Computed values

| compound | case | theory | remark | infrared intensity (per cell, field normal to the surface) [km/mol] |
|---|---|---|---|---|
| α-cristobalite SiO2(101) with 4.9 single silanols per nm² | band of the umbrella of CH3 bonded to Si (3 modes per cell) at the reacting site before the step O-SiMe3* + BCl3 → O-BCl2* + SiMe3Cl (earlier: SiMe3(NMe2) binds at O-H and loses NMe2 as HNMe2), 1.6 nm² cell | DFT-PBEsol | not checked against measurements | 21 |
| otherwise H-covered Si(001)-2×1 | band of the symmetric As-H stretch of AsH2 bonded to Ge (one mode per cell) at the reacting site after the step AsH3(g) → AsH2* + H* (at the two atoms of one dimer (bare Ge and bare Ge)), 2.4 nm² cell | r2SCAN+rVV10 | not checked against measurements; the product may have lower forms | 0.0 |